Computed values

## a free-standing (111) film of 5 cation layers cut from non-polar orthorhombic (Pbcn) HfO2, indexed on a 4.9 × 5.7 × 5.2 Å cell, at -3% biaxial strain, bare
one-shot HSE06 on r2SCAN+rVV10 orbitals and geometries results
remark: not checked against measurements; the film left that phase as it relaxed, and what it became depends on the search
(E_slab − N·E_bulk)/(2A), with E_bulk at the same strain as the slab: 1.173 J m⁻²
energy relative to the unstrained bulk monoclinic (P21/c) phase: 476.5 meV per cation

## free-standing Hf0.5Zr0.5O2 slab (parent phase: monoclinic P21/c, orientation: (101), cation layers: 3), alternating Hf/Zr atomic layers, clean surfaces
HSE06 on r2SCAN+rVV10 geometries results
remark: not checked against measurements; the film left that phase as it relaxed, and what it became depends on the search
surface excess energy per unit area relative to the parent crystal, averaged over both sides: 1.122 J m⁻²
ΔE_tot w.r.t. the bulk P21/c phase: 960.6 meV per cation
abs(E_vac(top face) − E_vac(bottom face)): 0.06 eV

## free-standing cubic (P-43m) ZrO2(111) slab with 5 cation layers, with 1 adsorbed HF per face in a 45 Å² surface unit cell
r2SCAN on r2SCAN+rVV10 geometries results
remark: not checked against measurements; the film left that phase as it relaxed, and what it became depends on the search
surface excess energy per unit area relative to the parent crystal and gaseous HF at 0 K, averaged over both sides: 0.315 J m⁻²
relative energy ΔE taking the bulk m-phase (P21/c) and isolated HF at 0 K as zero: 200.8 meV per cation